Calculated properties

* Tl2LiAgI2Cl2 (Pmm2): BEEF-vdW largest normal-mode wavenumber at the simulation cell's Brillouin-zone center 308.8 cm-1
* SrPbCrReO6 (F-43m): MACE-MPA-0 (machine-learned potential) largest normal-mode wavenumber at the simulation cell's Brillouin-zone center 723.1 cm-1
* Na3AuCo4O8 (Imm2): PET-OMAD-S (machine-learned potential) largest normal-mode wavenumber at the simulation cell's Brillouin-zone center 629.8 cm-1
* Rb2SnBr2Cl4 (I4/mmm): rev-vdW-DF2 largest normal-mode wavenumber at the simulation cell's Brillouin-zone center 273.1 cm-1, ΔE_mix vs. Fm-3m Rb2SnBr6 and Fm-3m Rb2SnCl6 4.135 meV atom⁻¹
* Sr3ReO6 (I4/m): MACE-MPA-0 (machine-learned potential) largest normal-mode wavenumber at the simulation cell's Brillouin-zone center 751.5 cm-1
* La4Ti2N4TeS3 (Amm2): SevenNet-l3i5 (machine-learned potential) largest normal-mode wavenumber at the simulation cell's Brillouin-zone center 693.4 cm-1, ΔE_mix vs. I4/mmm La2TiN2S2 and I4/mmm La2TiN2Te2 30.49 meV atom⁻¹
* Tl2AlGaSe4 (I-42m): MACE-MPA-0 (machine-learned potential) largest normal-mode wavenumber at the simulation cell's Brillouin-zone center 332.2 cm-1
* Ti6O2N (P42/mnm): MACE-MPA-0 (machine-learned potential) largest normal-mode wavenumber at the simulation cell's Brillouin-zone center 509.0 cm-1